{"formula": "gas-phase dissociative electron attachment e⁻ + SeMe(SiH3) → SeMe⁻ + SiH3", "xc": "r2SCAN-D4//ωB97X-D3(BJ)", "remark": "not checked against measurements", "thermochemical threshold at 0 K [eV]": 1.33}